Simulation summary

When a neutral Hf_Co center in Co₂Hf₅Sb in Fmmm (32-atom supercell, referenced to the pure elements) is calculated with r²SCAN, the E_f is 2.41 eV.